compound, symmetry, case, theory, computed VBM–CBM gap [eV], observed
ZnPb3O4, "P4mm, #99", -, revPBE+D3(BJ), 1.35, -
SC16 copper(I) bromide, -, under an applied pressure of 4 GPa, PBEsol, 0.23, CuBr (F-43m) at ambient pressure: band gap 2.94 eV (298 K)